Formula & System & Functional & Remark & Result \\
\hline
a free-standing (111) film of 5 cation layers cut from polar orthorhombic (Pca21) ZrO2 & polar axis c, with 1 × (NH2⁻ added on the positive face and H⁺ added on the negative face) per 46 Å² cell & r²SCAN+rVV10 & not checked against measurements & relative change in interlayer spacing from the bulk value for cation layers 1 and 2 (layer 1 at the positive face of the polarisation) 0.5 %; relative change in interlayer spacing from the bulk value for cation layers 2 and 3 (layer 1 at the positive face of the polarisation) -0.3 %; relative change in interlayer spacing from the bulk value for cation layers 3 and 4 (layer 1 at the positive face of the polarisation) 0.1 %; relative change in interlayer spacing from the bulk value for cation layers 4 and 5 (layer 1 at the positive face of the polarisation) -0.4 % \\
vacuum-separated Hf$_{0.5}$Zr$_{0.5}$O$_{2}$ (001) slab containing 6 cation planes and constructed from the non-centrosymmetric orthorhombic structure (space group Pca2_1) & slab with 1 NH$_{3}$ taken up per side in a 26 Å² cell, c as the polar axis, Hf planes alternating with Zr planes, positive/negative faces defined as cut & r²SCAN+rVV10 & not checked against measurements; the film left that phase as it relaxed, and what it became depends on the search & relative change in interlayer spacing from the bulk value for cation layers 1 and 2 (layer 1 at the positive face of the polarisation) -10.2 %; relative change in interlayer spacing from the bulk value for cation layers 2 and 3 (layer 1 at the positive face of the polarisation) 12.1 %; relative change in interlayer spacing from the bulk value for cation layers 3 and 4 (layer 1 at the positive face of the polarisation) -9.1 %; relative change in interlayer spacing from the bulk value for cation layers 4 and 5 (layer 1 at the positive face of the polarisation) 12.2 %; relative change in interlayer spacing from the bulk value for cation layers 5 and 6 (layer 1 at the positive face of the polarisation) -10.0 % \\
freestanding (001)-oriented antipolar Pbca HfO$_{2}$ thin film with a thickness of 6 cation layers & Miller indices refer to a 10.0 × 5.2 × 5.0 Å cell, 2 O per 52 Å² cell on each surface replaced by 2 F each & r²SCAN+rVV10 & not checked against measurements & cation interlayer relaxation Δd_1,2 vs. bulk (counted from the surface inward, top and bottom averaged) -6.2 %; cation interlayer relaxation Δd_2,3 vs. bulk (counted from the surface inward, top and bottom averaged) 1.4 %; cation interlayer relaxation Δd_3,4 vs. bulk (counted from the surface inward, top and bottom averaged) -0.3 % \\